DFT results

Task: estimate the PBEsol result for rhombohedral ordered In0.2Al0.8P in R3m.
Answer: hole eff. mass (directional harmonic avg.) 0.362 mₑ

Task: estimate the SevenNet-l3i5 (machine-learned potential) result for rhombohedral BiSb5Ni6 in R32.
Answer: formation energy per atom -0.2 eV/atom

Task: estimate the PBE result for tetragonal CoIr3C in P4/mmm.
Answer: total magnetic moment per atom 0.4 μB per atom

Q: What does r2SCAN give for the (001) orthorhombic Hf2ZrC3 surface in Immm (film 9.8 angstroms in thickness) (remark: doubtful: it includes the strain energy of another functional's geometry)?
A: The γ_surf is 3.9 J m⁻².